Computed values

## Sn2Pb6Te3SSe4 (Cm)
LDA results
remark: doubtful: it includes the strain energy of another functional's geometry
mixing energy relative to Pb3SnS2Se2 and Pb3SnTe2Se2 in the R-3m structure: 15.55 meV per atom